Calculated properties

We ran transition-state theory on optB88-vdW//r2SCAN+rVV10 on the reaction O-H* + MoCl5 → O-MoCl4* + HCl on methylated a-SiO<sub>2</sub> representing SiOCH, with surface densities of 2.8 nm⁻² for Si-CH<sub>3</sub> and 1.4 nm⁻² for OH (1.45 nm² surface unit cell, gas-phase pressure of 10 Pa) (remark: r2SCAN+rVV10 missed its lab check on sticking probabilities; one patch of a glass that a learned potential made; the slab may have a lower form) and found that its log10 of the site-normalized net reaction rate in s⁻¹ at 150 °C, with competing channels neglected is 2.5, its log10 of the site-normalized net reaction rate in s⁻¹ at 250 °C, with competing channels neglected is 1.8, its log10 of the site-normalized net reaction rate in s⁻¹ at 350 °C, with competing channels neglected is 1.4 and its log10 of the site-normalized net reaction rate in s⁻¹ at 450 °C, with competing channels neglected is 1.0. When the reaction Mo(CO)6 → MoC6O6(NH2)* (in which the surface's Si-N bond parts, with what it took from the surface in brackets) at a full inhibitor layer of benzenethiol (bound by PhSH + NH2* → C6H5S* + NH3; 3.4 per nm²) on a-Si<sub>3</sub>N<sub>4</sub> with 4.3 NH<sub>2</sub>/nm² and 4.3 NH/nm² (1.16 nm² surface unit cell, gas-phase pressure of 10 Pa) is calculated with transition-state theory on optB88-vdW//r2SCAN+rVV10 (remark: not checked against measurements; its edge-sharing tetrahedra may be unusually reactive; one patch of a glass that a learned potential made; the slab has a lower form; with estimated vibrations), the log10 of the site-normalized net reaction rate in s⁻¹ at 150 °C, with competing channels neglected is -29.8, the log10 of the site-normalized net reaction rate in s⁻¹ at 250 °C, with competing channels neglected is -24.2 and the log10 of the site-normalized net reaction rate in s⁻¹ at 350 °C, with competing channels neglected is -20.4.